First-principles data

Compound, Space group, System, Method, Remark, Result
Na3LiTe2, P-4m2, -, PBEsol, -, volume 29.6 Å³/atom
Li2RaGeSe4, I-42m, +1.6% biaxial strain in the (001) plane, PBEsol, without LO-TO splitting, highest zone-center phonon 282 cm-1
Rb4SSe, "P4/mmm, No. 123", under biaxial strain of +1% in the (001) plane, GAM, -, lowest optical phonon at the zone centre (negative if imaginary) 46.98 cm⁻¹; mean electronic relative permittivity 3.276; long-wavelength refractive index (mean over directions) 1.810; birefringence (extraordinary less ordinary index) -0.001
GeSiC, "Imm2, No. 44", under uniaxial strain of -3% in the [100] direction, GFN1-xTB (tight binding), without LO-TO splitting, highest zone-center phonon 604 cm-1